originally adsorbate-free Ge(100) with buckled dimer rows in p(2×2) order, with 4.7 Cl nm⁻² added by adsorption, removal of one surface atom as GeCl4(g), simulation cell with a 1.28 nm² cross-section parallel to the surface
functional: r²SCAN+rVV10
remark: not checked against measurements; an upper bound
energy of removal at the most favourable site found, using surface ligands where any are needed: 4.88 eV

HF-assisted H$_2$O$_2$ oxidation of the Si-Si bond of the Si model cluster SiH$_2$(SiH$_3$)-SiH$_3$ in aqueous solution, concerted oxidation pathway, 3 extra explicit waters, 1 mol L⁻¹ pre-associated etchant
functional: ωB97M-V/SMD//B3LYP-D4
remark: this method missed its lab check; the change with temperature is unreliable
Δ‡G at 80 °C (greatest increase from the reactants or any preceding local minimum): 139.2 kJ/mol
log10 of the Eyring rate constant per bond (s⁻¹) at 80 °C and 1 M preassociated etchant: -7.7

hydrogenated amorphous silicon carbonitride (SiCN:H) with 21% H (modelled as Si46N32C26H28), one HCl molecule, at one cell's bottleneck, in a ring of 11 Si, 5 C and 6 N atoms, centred 1.77 Å from the nearest atom of the undisturbed glass, closest contact H to H 1.42 Å
functional: r²SCAN+rVV10
remark: the glass is a bond-switching model; for the intact gas, which may also react with the glass
hop length d over the migration barrier: 4.9 Å
maximum net displacement of a glass atom in the jump over the barrier: 0.4 Å
energy barrier for that single jump from its higher-energy side at coarser settings: 0.88 eV
ΔE‡ for that one hop from the deeper to the shallower site (coarser settings): 1.02 eV

unsupported (001) nanosheet comprising 6 cationic layers of antipolar Pbca-HfO$_2$, Miller indices referred to a 10.0 × 5.2 × 5.0 Å cell, under +3% biaxial strain, clean surfaces
functional: LDA on r²SCAN+rVV10 geometries
remark: not checked against measurements
specific surface energy (mean of both faces, relative to the equally strained crystal): 1.92 J/m2
excess energy over the strain-free bulk monoclinic polymorph (P21/c): 711.8 meV per cation
energy of the equally strained parent crystal relative to the unstrained bulk monoclinic (P21/c) phase: 159.5 meV per cation
magnitude of the vacuum potential step across the slab: 0.00 eV

amorphous SiO2 with 4.1 OH per nm², reaction O-[C4H12NSi]* + Ru(EtCp)(NC4H4) → O-Ru(NC4H4)* + [C4H12NSi]EtCp (Ru(EtCp)(NC4H4) = (ethylcyclopentadienyl)(pyrrolyl)ruthenium) at a full inhibitor layer of bis(dimethylamino)dimethylsilane (bound by SiMe2(NMe2)2 + H* → SiC4H12N* + C2H7N; 2.1 per nm²), less one molecule per cell,, 1.45 nm² cell
functional: rev-vdW-DF2//r²SCAN+rVV10
remark: not checked against measurements; from a constrained structure, not a true saddle; one patch of a glass that a learned potential made; the reference layer relaxed to a lower form; the slab has a lower form
apparent activation energy relative to the separated reactants: 3.90 eV
E$_a$ from the adsorbed state: 4.91 eV

gaseous OsF, name: osmium monofluoride
functional: PBE0-D3(BJ)//ωB97X-D3(BJ)
remark: not checked against measurements; includes a large, rough spin-orbit shift
vertical IP: 8.83 eV
adiabatic IE: 8.81 eV
EA_v: 1.42 eV
adiabatic electron affinity EA_ad: 1.63 eV

elementary step CH$_2$* → CH* + H* on C-covered Ir(111) with 3.9 preadsorbed C atoms per nm², 1.03 nm² of surface per periodic cell
functional: harmonic transition-state theory on rev-vdW-DF2
remark: this method missed its lab check on clean surfaces' barriers; the layer rearranges into a lower form than its reference; the search may have missed a lower arrangement of the layer
log10(k$_{rev}$/s⁻¹) at 300 °C, per site at unit coverages: 8.4

cubic diamond (carbon), substitutional F dopant, charge-neutral paramagnetic centers with 1 unpaired electron, N$_{def}$ = 1×10^20 cm^-3
functional: HSE06 (partly with r²SCAN force constants) + T-matrix and Boltzmann transport
remark: the same calculation in r2SCAN missed its lab check; leaves out scattering by the defect's spin or reorientation; from a small supercell, whose images affect the defect strongly
mean phonon-defect scattering rate τ⁻¹ at 4 THz from the mass perturbation V$_M$ alone: 0.014 ns⁻¹
mean phonon-defect scattering rate τ⁻¹ at 6 THz from the mass perturbation V$_M$ alone: 0.078 ns⁻¹
mean phonon-defect scattering rate τ⁻¹ at 8 THz from the mass perturbation V$_M$ alone: 0.28 ns⁻¹
mean phonon-defect scattering rate τ⁻¹ at 12 THz from the mass perturbation V$_M$ alone: 2.2 ns⁻¹
mean phonon-defect scattering rate τ⁻¹ at 16 THz from the mass perturbation V$_M$ alone: 15 ns⁻¹
mean phonon-defect scattering rate τ⁻¹ at 24 THz from the mass perturbation V$_M$ alone: 25 ns⁻¹

freestanding (11$\bar{2}$0)-oriented α-Al$_2$O$_3$ (corundum structure, R$\bar{3}$c) film 6 cation layers thick, 1 O removed from each face of the 36 Å² slab cell with 2 F added for each one, indexed using cell edges of 4.8, 4.8 and 13.0 Å
functional: r²SCAN+rVV10
remark: not checked against measurements
distance between cation planes 1 and 2, counting inward from the surface (average of top and bottom faces): 2.366 Å
distance between cation planes 2 and 3, counting inward from the surface (average of top and bottom faces): 2.374 Å
distance between cation planes 3 and 4, counting inward from the surface (average of top and bottom faces): 2.375 Å

amorphous In-Ga-Zn oxide (In:Ga:Zn = 1:3:2), O atom (bonded to 2 Ga and 2 Zn at 1.82 to 2.41 Å), defect-free, quenched sample 2
functional: DFT-r2SCAN
remark: such values missed their lab check; a learned potential made the glass
oxygen-17 quadrupolar coupling C_Q: -3.92 MHz
quadrupolar asymmetry parameter η$_Q$: 0.59

bare W(110), reaction [C4H12NSi]* + MoCp2H2 → H* + [C4H12NSi]MoH(C5H5)2* (MoCp2H2 = bis(cyclopentadienyl)dihydridomolybdenum) at a full inhibitor layer of bis(dimethylamino)dimethylsilane (bound by SiMe2(NMe2)2 → SiC4H12N* + C2H6N*; 1.3 per nm²), 1.48 nm² cell, gas at 10 Pa
functional: transition-state theory on optB88-vdW//r²SCAN+rVV10
remark: not checked against measurements; from a constrained structure, not a true saddle; with estimated vibrations
log10 of the forward rate constant from the adsorbed state (s⁻¹) at 250 °C: -15.7

aqueous conversion of [B(C4H4O6)(OH)] (trigonal planar, singlet, ligand bound by 2 alcohol O, protonated at carboxyl O ×2) to [B(C4H4O6)(OH)(H2O)] (tetrahedral, singlet, ligand bound by 1 alcohol O and 1 carboxyl O, protonated at alcohol O and carboxyl O), balanced by liquid water; ligand, in any protonation state: L-tartrate
functional: ωB97M-V/SMD//B3LYP-D4 with 12 explicit outer waters and a learned potential's vibrations
remark: not checked against measurements; unsure by about 10 kJ/mol
change in standard Gibbs free energy at 25 °C: 1.0 kJ/mol

Mg-Hf co-doped wurtzite AlN with 8.33% Mg and 8.33% Hf on the cation sites, (0001) film, -2% biaxial strain, one Al$_{40}$Mg$_4$Hf$_4$N$_{48}$ SQS, single-domain
functional: r²SCAN+rVV10
remark: not checked against measurements
elastic stiffness constant C$_{11}$: 388 GPa
elastic stiffness constant C$_{12}$: 167 GPa
elastic stiffness constant C$_{13}$: 120 GPa
elastic stiffness constant C$_{33}$: 360 GPa
elastic stiffness constant C$_{44}$: 99 GPa

amorphous InGaZnO4 (cooled at 270 K/ps), O atom (bonded to 3 Ga; to 2 Ga without the defect; 2.74 Å from the defect) at an O vacancy holding one H (charge -1; as H on metal; the missing O was bonded to 1 In and 2 Ga; nearest metals Ga at 1.7 Å, Ga at 1.8 Å, In at 2.5 Å, Ga at 3.4 Å and Zn at 3.4 Å)
functional: HSE06 on r²SCAN geometries
remark: such values missed their lab check; a learned potential made the glass; metals trap two of the electrons, and in HSE06 such forms are almost never as stable as charge +1; includes a lasting rearrangement of the glass
oxygen-17 quadrupolar coupling C_Q: 6.14 MHz

atomic H adsorbed on bare anatase TiO2(101), coverage of 0.86 nm⁻²
functional: r²SCAN+rVV10
remark: a self-trapped state could be lower; the gap nearly closes, so it's sensitive to the cell and method
closest bonding distance of adsorbate H to surface O: 0.97 Å

gaseous TaOI, name: iodooxotantalum
functional: ωB97M-V//ωB97X-D3(BJ)
weight of Ta-centered 6s orbitals in the relaxed anion's excess-electron orbital: 64 %
weight of Ta-centered 5d orbitals in the relaxed anion's excess-electron orbital: 22 %
residual weight of the relaxed anion's extra-electron orbital after projecting out the occupied free-atom shells: 8 %
excess-electron orbital RMS radius (optimised anion): 2.1 Å

gas-phase dissociation B(vinyl)3 → B(vinyl)2 + C2H3
functional: B2GP-PLYP-D3(BJ)//ωB97X-D3(BJ)
remark: not checked against measurements; spin-contaminated
BDE(0 K): 4.65 eV

amorphous In-Ga-Zn oxide (In:Ga:Zn = 3:1:1), Ga atom (neighbours O at 1.86, 1.87, 1.94 and 1.96 Å; H at 1.67 Å; nearest metal Ga at 3.07 Å; 1.67 Å from the defect) at interstitial H (charge -1; as H on metal; nearest metals Ga at 1.7 Å, In at 1.8 Å, Zn at 2.7 Å, In at 3.2 Å and In at 3.3 Å)
functional: DFT-r2SCAN
remark: such values missed their lab check; a learned potential made the glass; usually not the lowest form at this charge; the sign means little, as η is near 1
quadrupole interaction constant C_Q of the ⁷¹Ga nucleus: -17.5 MHz
quadrupolar asymmetry parameter η$_Q$: 0.97

pristine Mo(110), band of the up-and-down vibration of H bonded to three Mo (mixed with the in-plane vibration of H bonded to three Mo; one mode per cell) at the reacting site before the step F* + H* → HF (earlier: HF dissociates at a bond to H), cell covering 1.1 square nanometres
functional: r²SCAN+rVV10
remark: not checked against measurements
I$_{IR}$ per cell (E ⊥ surface): 0.6 km/mol

clean (001) surface of C54-type TiSi$_2$, reaction Hf(NMe2)4 → Hf(NMe2)3* + NMe2* (Hf(NMe2)4 = tetrakis(dimethylamido)hafnium) at a full inhibitor layer of butanal (bound by butanal → C4H7O* + H*; 3.8 per nm²), less one molecule per cell,, in-plane cell area 1.57 nm², pressure of the gas 10 Pa
functional: transition-state theory on r²SCAN+rVV10
remark: not checked against measurements; from a constrained structure, not a true saddle; the inhibitors move aside, over an unknown barrier; the slab has a lower form; with estimated vibrations
log10 of the prefactor of the reaction from the adsorbed state in s⁻¹ at 250 °C: 8.1
log10 of the forward rate constant from the adsorbed state (s⁻¹) at 250 °C: -11.9

diamond cubic silicon [#227], pair made of H at an interstitial site and a substitutional Ag dopant, total magnetic moment 1 μB for q = +1 and 2 μB for q = 0
functional: DFT-HSE06
remark: the spin is unsure; such barriers missed their lab check, and real ones can be far lower
E$_b$ (Marcus), electron capture, q = +1: 1.61 eV
E$_b$ (Marcus), hole capture, q = 0: 0.02 eV

pristine Cu(111), reaction Ru(EtCp)2 → C14H17Ru* + H* (by C-H scission; Ru(EtCp)2 = bis(ethylcyclopentadienyl)ruthenium) at a full inhibitor layer of 2,2,6,6-tetramethyl-3,5-heptanedione (enol) (bound by Hthd → C11H19O2* + ½ H2; 1.3 per nm²), cell footprint 1.48 nm²
functional: optB88-vdW//r²SCAN+rVV10
remark: not checked against measurements; the inhibitors move aside, over an unknown barrier
apparent activation energy relative to the separated reactants: 0.73 eV
E$_a$ from the adsorbed state: 1.77 eV
shift of the transition-state energy by the inhibitor, inhibited less uninhibited surface, each at its best site: 0.56 eV
reaction energy to the adsorbed products, relative to the separated reactants: 0.01 eV

amorphous InGaZnO_x (In/Ga/Zn molar ratio 10/1/1), O atom (neighbours In at 2.15 Å (which has 6 O), In at 2.22 Å (6 O), In at 2.26 Å (6 O), In at 2.34 Å (5 O); 3.87 Å from the defect) at an O vacancy (charge +2; the missing O was bonded to 3 In and 1 Zn; nearest metals In at 2.5 Å, In at 2.5 Å, In at 2.6 Å, Zn at 2.7 Å and In at 3.3 Å), smeared by 1 eV, energy axis anchored to the peak position measured for ZnO
functional: r²SCAN with a full core hole
remark: such values missed their lab check; a learned potential made the glass
leading-edge position of the O K-edge XAS at σ$_{abs}$ = 0.25 Mb: 531.58 eV
centroid energy of the O K-edge absorption spectrum between 528 and 548 eV: 537.88 eV
oxygen K-edge absorption peak energy (1st of 3 peaks): 533.3 eV
energy of the 2nd of 3 maxima in the oxygen K-edge X-ray absorption spectrum: 538.0 eV
E$_{peak}$ (O K-edge absorption, peak 3 of 3): 546.2 eV

H atom elimination from GaHF$_2$ upon gas-phase electron capture to leave the GaF$_2$⁻ anion
functional: ωB97M-V//ωB97X-D3(BJ)
remark: not checked against measurements
thermodynamic threshold (T = 0 K): 0.45 eV